HSE06-D3(BJ)//r2SCAN+rVV10 gives a neutral B atom on C's site in H-covered 3C-SiC(001) 2×1 surface (periodic surface cell, 1.52 nm²) (remark: r2SCAN+rVV10 missed its lab check; a carrier lies partly on the slab's underside; its electronic state is in doubt) a ΔE$_{seg}$ from layer 8 to layer 2 (negative values favour segregation) of -0.64 eV, a segregation energy from the eighth atomic layer to the fourth atomic layer (between the dimer rows) (negative if favourable) of -0.12 eV, a segregation energy from the eighth atomic layer to the fourth atomic layer (under a dimer row) (negative if favourable) of 0.02 eV and a segregation energy to the sixth atomic layer, referenced to the eighth layer (negative if favorable) of -0.03 eV.